Computed values

HSE06 predicts that a (10-10) slab of Cr2Al (No. 164) (7.0 Å film) (remark: doubtful: it includes the strain energy of another functional's geometry) has a γ_surf of 3.59 J m-2.
optB86b-vdW gives BaSeS (Cmcm) a m_h* (harmonic average over directions) of 0.645 m_e.
optB86b-vdW predicts that MgSc2Zn (P4/mmm) has a N(E) within ~0.2 eV of E_F of 1.069 states/eV per atom.
HSE06 predicts that a (010)-oriented film of MnB4 (about 11 Å thick, with Ga for the outermost B) has a degree of spin polarisation around E_F of -44.64 % and a highest spin moment of any atom of 1.053 μ_B.
rVV10 predicts that Hf2TiSnS8 (No. 12) has a computed direct gap E_g,dir of 0.409 eV.
MACE-MPA-0 (machine-learned potential) gives a neutral O interstitial in CaZn4Ge3 (No. 123) (32-atom cell, from the pure elements) a formation energy E_f of -0.31 eV.
SCAN gives a sheet of Nb2MoS6 a N(E) within ~0.4 eV of E_F of 0.586 states/eV per atom.
r2SCAN predicts that Rh replacing Zr in monoclinic ZrO2 (No. 14) (1 in 8) has a substitution energy E_sub of 9.94 eV.